According to r2SCAN, Ti4BC2 in Cmcm has an electric field gradient V_zz at B of 0.27 ×10²¹ V/m², an EFG asymmetry (B) of 0.79, a size of the B NMR quadrupolar coupling C_Q of 0.263 MHz, a highest ν_NQR(B) of 0.144 MHz, an electric field gradient V_zz at C of -0.23 ×10²¹ V/m² and an EFG asymmetry (C) of 0.79.
According to r2SCAN, CaLa5Zn6 in Cmmm has a spontaneous magnetization of 0.034 T and a Fermi-level spin polarization of 12 %.
According to r2SCAN, Cs3Li2F6 in I4/mmm has a d_NN(Li–F) of 1.87 Å and a d_NN(Cs–F) of 2.92 Å.
At the r2SCAN+rVV10 level, CsCd4Sb3 in P4/mmm shows a heat of formation of -0.28 eV atom⁻¹.